* C10H10CdCl2N2 (P21/c): r²SCAN + spin-orbit coupling valence-band spin splitting Δv 0.00 meV, valence-band spin-splitting coefficient α 0.00 eV Å, spin-orbit-induced spin splitting in the conduction band 0.00 meV, linear spin-splitting coefficient of the conduction band 0.00 eV Å